DFT results

At the PET-OMAD-S (machine-learned potential) level, a 2D form of GeBiSbTeSe3 (remark: doubtful: the cell and its end members may not have kept one structure) shows an energy of mixing from GeBiSbTe4 and GeBiSbSe4 as such sheets of 10.18 meV/atom.